At the r2SCAN level, AgHfSi2O7 [C2] shows a principal component of the electric field gradient at the silicon site of 1.21 ×10²¹ V/m² and an EFG asymmetry parameter η at the Si site of 0.91.
At the HSE06 level, ordered ZnSe0.5S0.5 [R3m, No. 160] shows a theoretical minimum direct band gap of 2.62 eV, a theoretical E_g (with SOC) of 2.49 eV and a theoretical minimum direct band gap with spin-orbit coupling of 2.49 eV.